DFT results

We ran G0W0@r2SCAN on Rh2S (Fm-3m) and found that its inelastic lifetime τ of 2 eV electrons in the G0W0 approximation is 5.6 fs, its electron inelastic mean free path λ at 2 eV in the G0W0 approximation is 3.2 nm, its electron inelastic mean free path λ at 5 eV in the G0W0 approximation is 1.6 nm, its G0W0 hole lifetime at 2 eV is 6.1 fs and its inelastic scattering length of holes at 2 eV in the G0W0 approximation is 2.5 nm. When MgCoMnF6 (P4_2nm) is calculated with r2SCAN+U, the G is 37 GPa and the Young modulus is 99 GPa. When Cs2CdGeSe4 (C2/c) (temperature: 300) is calculated with r2SCAN+rVV10, the c-axis lattice thermal conductivity at 300 K from the Boltzmann transport equation with r2SCAN is 0.24 W/(m·K). We ran r2SCAN on PKU-5 (Al4B6O15) and found that its calculated band gap is 6.59 eV. We ran r2SCAN on Sc2PtB3C3Bi (R3) and found that its density is 6.59 g/cm³ and its cohesive energy of the solid is 6.22 eV atom⁻¹. When Sc3HfN4 (Cmmm) (spin-orbit: if heavy) is calculated with the Boltzmann equation for a metal (r2SCAN, scaled by Ziman's formula, with PBEsol's spin-orbit correction), the electrical resistivity due to phonon scattering at 77 K in the Ziman approximation, using r2SCAN with any correction for spin-orbit interaction is 0.43 micro-ohm cm. When SrLaMnNbO6 (Pc) is calculated with r2SCAN+U, the density is 5.90 g/cm³ and the energy above the convex hull of competing phases is -18 meV per atom. When MgZr6Al3C8 (Pm) is calculated with r2SCAN, the G is 148 GPa and the Young modulus is 355 GPa.